Computed values

With LC-ωPBE, we obtain for a Si dangling-bond defect (nearest neighbors: two O, one Si) near the Si0.75Ge0.25(110)/SiO2 interface with the Si0.75Ge0.25 epitaxially strained to Si (1.4 Å into the amorphous SiO2 from interface 1, total charge 0, reaction: Si• + HCl → Si-Cl + H) (remark: one path at one site in one model; not checked against measurements) an activation barrier in the forward direction of 0.86 eV, a backward barrier of 1.08 eV and a reaction energy, ΔE of -0.22 eV. With r2SCAN+rVV10, we obtain for a Si dangling bond bonded to two O atoms and one Si atom near the interface between SiO2 and Si(110) (1.4 Å into the amorphous SiO2 from interface 1, total charge 0, reaction: Si-H + H2O → Si-OH + H2) (remark: one path at one site in one model; not checked against measurements) an activation barrier in the forward direction of 1.65 eV.